Simulation summary

Within AM05, RuPdGe (space group P4/nmm) (+3% biaxial strain in the (001) plane) is found to have an electronic density of states near the Fermi level (within about 0.2 eV) of 1.291 states/eV per atom and a largest local magnetic moment (spin contribution) of 0.000 μ_B.
Pt8GeSi3 (space group P2/m) (+1% biaxial strain in the (001) plane, other dimensions held) was studied in DFT (PBE), where its electronic density of states near the Fermi level (within about 0.4 eV) equals 0.286 states/eV per atom, its E_strain equals 4.419 meV/atom and its average in-plane stress (tensile positive) equals 4.286 GPa.